DFT results

| formula | space group | system | theory | remark | result |
|---|---|---|---|---|---|
| cubic Cs2AgTlF6 | Fm-3m | - | r2SCAN meta-GGA | - | heat of formation -2.3 eV/atom |
| trigonal HfV2SiC4 | P3m1 | - | r2SCAN meta-GGA | - | N(E) within ~0.2 eV of EF 0.386 states/eV per atom |
| Zr3N2 | R-3m | at 3 GPa | r2SCAN meta-GGA | doubtful: the average over energy may be far from the value at the Fermi level itself, and can even change the other way | N(E) within ~0.2 eV of EF 0.425 states/eV per atom |
| tetragonal InPdAu6 | I4/mmm | - | HSE06 hybrid DFT | - | cell volume per atom 18 Å³ per atom |